Simulation summary

We ran r2SCAN on scandium sesquiselenide in Fddd, orthorhombic and found that its density is 4.48 g cm⁻³, its decomposition energy ΔE_d (compound minus competing phases) is -100 meV/atom and its cohesive energy per atom is 5.10 eV atom⁻¹. As measured, Sc2Se3 (Fddd) has a density of 4.55 g/cm³ (Sc2S3 type, orthorhombic, 298 K) and a cohesive energy of 4.91 eV per atom (heats of formation). When Mg6Cd2S7Cl2 in Immm, orthorhombic is calculated with r2SCAN+rVV10, the density is 3.42 g cm⁻³, the decomposition energy ΔE_d (compound minus competing phases) is 45 meV/atom and the cohesive energy per atom is 3.74 eV atom⁻¹.